{"compound": "Ta2VMn3Sn2", "space_group": "Amm2", "method": "DFT-PBE", "DOS within ~0.4 eV of E_F [states/eV per atom]": 0.913, "spin polarization P close to the Fermi level [%]": -1.85, "largest local spin magnetic moment μ_spin [μ_B]": 1.865}
{"compound": "SnPt2S6", "system": "sheet", "method": "HSE03", "calculated largest spacing between adjacent energy levels near the Fermi level [eV]": 2.195, "calculated occupied-unoccupied gap [eV]": 2.195}
{"compound": "NbS2", "system": "atomically thin sheet", "method": "DFT (r2SCAN)", "DOS within ~0.4 eV of E_F [states/eV per atom]": 0.521}
{"compound": "SrZn2N2(110) surface", "space_group": "P2/m", "system": "5.1 Å film", "method": "DFT-PBEsol", "vacuum work function [eV]": 2.9}
{"compound": "ZnGeO3", "space_group": "C2/m", "method": "rVV10", "remark": "doubtful: it includes the strain energy of another functional's geometry", "formation energy [eV atom⁻¹]": -1.6}
{"compound": "Co2NiSi6(10-10) surface", "space_group": "P-3m1", "system": "6.5 Å film", "method": "DFT-PBEsol", "average nearest-neighbor distance [Å]": 2.263, "vertical distance between the film's topmost and bottommost nuclei [Å]": 5.351, "shortest interatomic contact [Å]": 2.249}
{"compound": "PdTe2", "space_group": "Pa-3", "system": "V_Te^×, 24-atom cell", "method": "DFT-PBEsol", "avg. 1NN radial relaxation around the defect (+ outward, − inward) [Å]": -0.001, "maximum change in position of a host atom [Å]": 0.225}
{"compound": "AgCu2Sn(010) surface", "space_group": "P21/m", "system": "8.7 Å film", "method": "DFT (LDA)", "DOS within ~0.2 eV of E_F [states/eV per atom]": 0.301}
{"compound": "Li4Na2HgPb", "space_group": "P4/mmm", "system": "V_Hg^×, 32-atom cell, from the pure elements", "method": "DFT (r2SCAN)", "energy of formation [eV]": 1.3}
{"compound": "TaWSi4", "space_group": "Cmmm", "system": "Si_W^×, 36-atom cell, from the pure elements", "method": "DFT (r2SCAN)", "energy of formation [eV]": 4.2}
{"compound": "WMoSTe3", "space_group": "P3m1", "system": "Te_i^×, 24-atom cell, from the pure elements", "method": "DFT (LDA)", "remark": "doubtful: it includes the strain energy of another functional's geometry", "energy of formation [eV]": 3.1}
{"compound": "GeBiSbTe4", "space_group": "C2/m", "system": "atomically thin sheet, 1 layer", "method": "rev-vdW-DF2", "CBM depth below vacuum [eV]": 4.3}
{"compound": "4H-ZnS", "method": "HSE06@PBE", "calculated largest spacing between adjacent energy levels near the Fermi level [eV]": 3.457, "calculated occupied-unoccupied gap [eV]": 3.457, "measured": "band gap = 3.85 eV (4H)"}
{"compound": "SnCuO2", "space_group": "P4mm", "system": "atomically thin sheet, 1 layer", "method": "DFT (LDA)", "remark": "doubtful", "Fermi-level density of states [states/eV per atom]": 0.247}
{"compound": "HgMg3S3Se(11-20) surface", "space_group": "P3m1", "system": "6.2 Å film", "method": "DFT-PBE", "surface energy [J/m2]": 0.4}
{"compound": "CdHfO3", "space_group": "R3c", "method": "DFT-PBE", "remark": "doubtful: it includes the strain energy of another functional's geometry", "formation energy [eV atom⁻¹]": -2.5}